Calculated properties

Compound	Symmetry	System	Functional	Result
MgHf2C	R-3m, rhombohedral	-	MVS	density of states within about 0.4 eV of the Fermi energy 0.371 states/eV per atom
Bi3S4	R-3m, rhombohedral	Se_S (3-fold site), 1 of 16 replaced	r²SCAN+D3(BJ)	substitutional energy 0.04 eV